compound  case  method  remark  ⁷¹Ga quadrupolar coupling constant C_Q [MHz]
amorphous-phase InGaZnO₄  Ga atom (bonded to 5 O; 3.99 Å from the defect) at an O vacancy holding two H (charge 0; as two H on metals; the missing O was bonded to 1 In and 2 Ga; nearest metals Ga at 2.0 Å, Ga at 2.0 Å, In at 2.4 Å, Zn at 2.9 Å and Zn at 3.0 Å)  LAK on r2SCAN geometries  such values missed their lab check; a learned potential made the glass; the sign means little, as η is near 1  17.0